| Crystal | Space group | Case | Functional | Remark | Result |
|---|---|---|---|---|---|
| gas-phase reaction SiCl3CH2CHCH2 → SiCl3CHCHCH2 + H | - | - | a collision-limit estimate on r²SCAN-D4//PBE0-D3(BJ) with Lindemann falloff | not checked against measurements | log10 of the upper limit to the rate constant in s⁻¹ at 300 °C in 100 Pa of N2 -13.6 |
| RhCl(PF3)(a) → RhCl(a) + PF3(a) on the rhodium (111) surface | - | - | optB88-vdW//rev-vdW-DF2 | this method puts whole depositions too far uphill | reaction energy with each species adsorbed separately 0.20 eV |
| gas-phase reaction Al(dmap)I2 → Al(CH3N(CH2)CH2CH(CH3)O)I + HI | - | dmap: 1-dimethylamino-2-propoxide | PBE0-D3(BJ) | a bond opens before this saddle, over an unknown barrier | imaginary frequency of the transition state (magnitude) 67 cm⁻¹; C–H distance in the transition state, breaking bond 1.912 Å; Al–I distance in the transition state, breaking bond 3.395 Å; transition-state I–H distance for the bond being formed 1.706 Å |
| two-atom system of uncharged Tc and In in free space | - | lowest state found, referenced to the free atoms | scalar-relativistic PBE0 | not checked against measurements | two-body interaction energy at 1.4 Å separation 43.95 eV; two-body interaction energy at 1.5 Å separation 29.29 eV; two-body interaction energy at 1.6 Å separation 19.11 eV; two-body interaction energy at 1.8 Å separation 7.144 eV; two-body interaction energy at 2 Å separation 1.678 eV; two-body interaction energy at 2.2 Å separation -0.587 eV |
| low-density amorphous InGaZnO4 (4.75 g/cm³) | - | O atom (bonded to 1 In, 1 Ga and 1 Zn at 1.81 to 2.16 Å), defect-free quenched configuration #5 | LAK on r²SCAN geometries | such values missed their lab check; a learned potential made the glass; the sign means little, as η is near 1 | ¹⁷O NMR quadrupolar coupling parameter C_Q -3.44 MHz |
| low-cristobalite SiO2(101) carrying 4.9 surface-bound NH2 species per nm² | - | aniline adsorbed, surface cell area 1.63 nm² | transition-state theory on r²SCAN+rVV10 | not checked against measurements; the slab has a lower form; the surface is metastable, as it has a lower form | Arrhenius desorption activation energy of the intact molecule at 250 °C 0.62 eV; log10 A (s⁻¹), molecular desorption, 250 °C 17.0; log10 of the rate constant for non-dissociative desorption in s⁻¹ at 150 °C 9.5; log10 of the rate constant for non-dissociative desorption in s⁻¹ at 250 °C 11.0; log10 of the rate constant for non-dissociative desorption in s⁻¹ at 350 °C 11.9; log10 of the rate constant for non-dissociative desorption in s⁻¹ at 450 °C 12.6 |
| amorphous oxide of In and Zn in the atomic ratio 2:1 | - | In atom (bonded to 6 O at 2.14 to 2.47 Å), defect-free quenched configuration #2 | r²SCAN with semicore states | such values missed their lab check, which had only other elements; a learned potential made the glass | ¹¹⁵In C_Q 197 MHz |
| one Sb atom on free-standing pristine monolayer 1H-MoTe2 | - | - | rev-vdW-DF2 on r²SCAN+rVV10 geometries | not checked against measurements | activation energy for penetration of the sheet from the site where it lands 2.80 eV |
| dissociation of an isolated SiFClBr molecule into SiFBr and Cl⁻ upon capture of a free electron | - | - | PBE0-D3(BJ)//ωB97X-D3(BJ) | not checked against measurements | thermodynamic energy threshold E_thr at 0 K -0.59 eV |
| gaseous AlCl3(SMe2)⁺ | - | doublet, in loosely held pieces, cation of: trichloro(dimethyl sulfide)aluminium | ωB97X-D3(BJ) | - | zero point energy (ZPE) 2.218 eV |
| hexagonal TaSi2 | P6222, #180 | nickel diffusing by the vacancy mechanism, on the Ta sublattice, in a pair with one Ta vacancy | RPBE on r²SCAN geometries | the same calculation in r2SCAN missed its lab check; an upper bound | extrinsic diffusion activation energy (fixed vacancy concentration) 4.84 eV |
| the gas-phase ion-pair formation e⁻ + AlMeCl2 → AlCl2⁻ + CH3⁺ + e⁻ | - | - | r²SCAN-D4//ωB97X-D3(BJ) | not checked against measurements | thermodynamic energy threshold E_thr at 0 K 11.35 eV |
| CH3 adsorbed on the fluorinated m-HfO2(-111) surface with a surface F density of 18.3 nm⁻² | - | molecular adsorption, coverage 0.76 nm⁻² | r²SCAN+rVV10 | the surface is metastable, as it has a lower form | shortest C-Hf bond length between adsorbate and surface 3.18 Å; largest Δr(C–H) upon adsorption 0.004 Å |
| interfacial Mn in the Cu(111)/Ta-TaN(0001) coincidence interface (Ta-terminated TaN, WC structure type) | - | A = 0.66 nm² per solute, coincidence lattice of 4:3 surface meshes, azimuthal rotation 30°, TaN strained by -0.6% and -0.6% | r2SCAN | not checked against measurements; an idealized interface, with no sites tried inside the TaN | impurity segregation energy from substitutional solution in bulk copper, energetically most favourable site (negative if bound) -0.04 eV |
| zinc-blende GaAs | F-43m | O on As's site next to a vacancy of Ga, charge -1, spin 1/2, about Cs symmetry, nucleus: Ga with 4 As at 2.46 to 2.50 Å, 2.47 Å from the atom with the most spin, mean of 2 alike | r²SCAN on HSE06 geometries | the isotropic part lacks core polarization; in a test radical the isotropic part was over 25% off the all-electron value | ⁶⁹Ga isotropic hyperfine coupling 35.2 MHz; ⁶⁹Ga anisotropic hyperfine parameter b (A∥ = a + 2b) 10.6 MHz |
| splitting of a free ZrF4(OH2) molecule into neutral ZrF3(OH2) and F fragments | - | - | PBE0-D3(BJ)//ωB97X-D3(BJ) | not checked against measurements | bond dissociation energy (BDE) at 0 K 6.58 eV |
| gaseous InH3(C2H4) | - | name: (ethylene)trihydridoindium | B2GP-PLYP-D3(BJ)//ωB97X-D3(BJ) | not checked against measurements | vertical IE 9.92 eV; ionization energy (adiabatic, cation rearranged) 7.45 eV; adiabatic electron affinity (AEA) 0.43 eV; negative-ion vertical detachment energy 1.67 eV |
| Ti(CH3CH(CH2)CH3)F3(ad) → TiF3(ad) + CH3CH(CH2)CH3(ad) (γ-TiAl(110) slab, Al termination) | - | - | r²SCAN+rVV10//rev-vdW-DF2 | the same calculation in rev-vdW-DF2 missed its lab check; the slab's lower magnetic state isn't used | activation energy from the adsorbed reactant 1.13 eV |
| the hcp Ru(0001) / 7.3 C atoms per nm² / CsCl-type NiAl(110) junction | - | listed from the bottom up, matched at 13:7 surface cells, strained by up to 1.1%, close-packed rows parallel | r2SCAN | an idealized interface; a lower structure may exist | areal Bader charge density of the C -6.7 e/nm² |
| clean NiAl(110) slab | - | Cl atom (in Cl5Si2; bonded to Si; one of 5 alike) of reacted Si2Cl6 (split into Cl5Si2 (on Ni) and Cl (on Al and Ni)), 1.08 nm⁻² coverage | RPBE ΔSCF on r²SCAN+rVV10 geometries | not checked against measurements; other products may be lower | Cl 2p3/2 binding energy plus the adsorbate-free surface's work function minus the 2p3/2 binding energy of Cl bonded to Si in gaseous Si2Cl6 -1.98 eV |
| NH2/NH-terminated β-Si3N4(0001) (6.0 NH2/nm², 6.0 NH/nm²) | - | etch step (*N)2(*NH)Si(OCH3) + H2O(g) → (*N)2Si(OCH3)(OH)···*NH2 (H2O adding across the Si-N back bond (to *NH)), cell area 1.50 nm² | r²SCAN+rVV10 | this method missed its lab check on barriers | E(TS) − E(adsorbed reactants) 1.93 eV; ETS (relative to separated reactants) 1.40 eV; Ea (reverse) 0.58 eV |
| gaseous GaMe2(OtBu) | - | name: (tert-butoxo)dimethylgallium | B2GP-PLYP-D3(BJ)//ωB97X-D3(BJ) | not checked against measurements | vertical IE 9.46 eV; adiabatic ionization energy (AIE) 8.60 eV |
| I adsorbed on clean Pt(111), coverage 7.5 nm⁻² | - | 0.80 nm² supercell | r²SCAN+rVV10 | a rebuilt layer, which a real surface needn't reach; r2SCAN+rVV10's magnetism here may be an artefact; this method missed its lab check on level shifts | work function (WF) 5.10 eV; ΔWF vs. unmodified surface -0.70 eV |
| aqueous Ge–H oxidation of Ge(OH)3-H with H2O2 as the oxidant | - | stepwise oxidative pathway, 1 M etchant, 3 added explicit waters | r²SCAN-D4/SMD//B3LYP-D4 | this method missed its lab check; ωB97M-V's barriers for Ge and SiGe are far above those from measured etch rates | Gibbs free energy barrier at 25 °C (largest rise from the reactants or any preceding minimum) 91.9 kJ/mol; log10 of the reaction rate per bond in 1/s from the Eyring equation at 25 °C with 1 M etchant -3.3 |
| GaN(10-10) surface with one OH on every surface Ga atom and one H on every surface N atom | - | etch step *Ga + *OH + HF(g) → *Ga-F + H2O(g) (HF turning OH into H2O), cell area 0.99 nm² | r²SCAN+rVV10 | - | Ga-F distance at the transition state (a bond that the reaction forms) 2.53 Å; O-H distance at the transition state (a bond that the reaction forms) 1.06 Å; fluorine–hydrogen separation in the transition state for the bond that breaks 1.35 Å; oxygen–gallium separation in the transition state for the bond that breaks 1.95 Å |
| intact O2 molecule in the interstitial space of amorphous In–Ga–Zn oxide (In/Ga/Zn = 2/1/3) | - | charge 0, as a triplet O2 molecule, with O bonded to no metal, and O bonded to Zn at 2.19 Å | r2SCAN | a learned potential made the glass | oxygen–oxygen bond length 1.225 Å; harmonic wavenumber of the highest localised defect vibration (host immobilised) 1419 cm⁻¹; Bader charge averaged over those O atoms -0.12 e |
| oxidation by aqueous H2O2 of the Si–Si bond in silicon modeled as a SiH2(OH)–SiH(SiH3)2 cluster | - | stepwise oxidative pathway, 1 M etchant, 3 added explicit waters | ωB97M-V/SMD//B3LYP-D4 | this method missed its lab check | electronic energy ΔE of the prereaction complex referenced to the free reactants -36.5 kJ/mol; E_elec rel. to isolated reactants (TS1, Si-O formation/H transfer) 12.8 kJ/mol; electronic energy of formation of the first intermediate (adduct) from the isolated reactants 8.5 kJ/mol; ΔE_elec of transition state TS2 (2-fold H transfer) vs. separated reactants 21.2 kJ/mol; electronic energy of the second reaction intermediate (adduct) measured from the reactants at infinite separation -22.7 kJ/mol; electronic energy of the third transition state relative to the separated reactants (Si-O forms, Si-Si breaks, O-O breaks and H transfer) 31.0 kJ/mol |
| native oxide of molybdenum, modeled as amorphous MoO3 with 4.1 OH per nm² | - | reaction [C2H3O2]* + Ru(tmm)(CO)3 → [C2H3O2]Ru(tmm)(CO)2* + CO (Ru(tmm)(CO)3 = tricarbonyl(trimethylenemethane)ruthenium) at a full inhibitor layer of acetic acid (bound by AcOH + OH* → C2H3O2* + H2O; 4.1 per nm²), 1.46 nm² surface unit cell, gas-phase pressure of 10 Pa | transition-state theory on rev-vdW-DF2//r²SCAN+rVV10 | not checked against measurements; a structure isn't fully relaxed; from a constrained structure, not a true saddle; one patch of a glass that a learned potential made; the reference layer relaxed to a lower form; with estimated vibrations | log10 of the surface reaction rate constant relative to the adsorbed state, k in s⁻¹, T = 250 °C -4.0 |
| the intermediate in the aqueous cleavage of the Ge-Si bond of GeH(GeH3)2-SiH3 (a cluster model of SiGe) by water | - | 3 further explicit waters, in pure water, direct path with no adduct; at this point: with the bond broken and a new group on the center | B3LYP-D4/C-PCM | - | r(Ge–Si_leaving) 4.904 Å; new-bond length d(Ge–O) 1.927 Å; new bond–leaving group bond angle 74 deg |
| gas-phase reaction Zr(iBu)Cl3 → ZrHCl3 + Me2C=CH2 | - | - | PBE0-D3(BJ) | not checked against measurements; the saddle lies below the separated products | one-step enthalpy of the transition state relative to the reactants at 298 K 98.3 kJ/mol; molar entropy of activation for one step at 298 K and 1 bar -7 J/(mol K) |
| β-ZrF4(100) surface | - | reaction Zr* + 4 F* + 4 CF3COOH(g) → Zr vacancy + Zr(CF3COO)4(g) + 4 HF(g) at a top Zr atom (originally bonded to 6 F), 1.54 nm² supercell | RPBE//r²SCAN+rVV10 | r2SCAN+rVV10 missed its lab check on which materials etch | overall reaction energy per atom removed 2.50 eV |
| O vacancy with 2 N in place of 2 O beside it near the interface of amorphous Al2O3 on amorphous InGaZnO4 | - | within non-crystalline InGaZnO4, 6.4 Å from interface no. 1 | HSE06 | one site in one model; this method missed its lab check | isotropic hyperfine coupling constant A_iso of the 14N nucleus with the most spin density, charge state +4 20.2 MHz |